First-principles data

Calculations on a Si vacancy near the interface of HfO2/SiO2 on Si(110) (6.5 Å into the Si from interface 1, the upper (110) face of Si against SiO2, at a site bonded to 4 Si) with TASK (remark: one site in one model; a nearby site is lower; a lower state of another sort isn't counted; the same calculation in HSE06 missed its lab check) yield a thermodynamic charge-state transition energy (-1/-2) from the top of the silicon valence band of 0.74 eV.
With r2SCAN meta-GGA, we obtain for Si-site B complexed with H in the vicinity of the Si(001)–Si<sub>4</sub>O<sub>5</sub>N<sub>2</sub> interface (z = 7.7 Å into Si, with z = 0 at interface 1) (remark: one site in one model; one charge is only metastable; the passivant doesn't stay bonded at the defect; the same calculation in HSE06 missed its lab check) a thermodynamic charge-state transition energy (-1/-2) from the top of the silicon valence band of 1.23 eV.
With HISS, we obtain for interstitial H near the Si(111)/SiO<sub>2</sub> interface (interface 2, 9.0 Å deep in Si, 2 bonded Si neighbours when charged +1, 1 when charged -1) (remark: one site in one model; a metastable level in HSE06; the same calculation in HSE06 missed its lab check) a thermodynamic charge-state transition energy (+1/0) from the top of the silicon valence band of 1.20 eV and a thermodynamic charge-state transition energy (0/-1) from the top of the silicon valence band of 0.97 eV.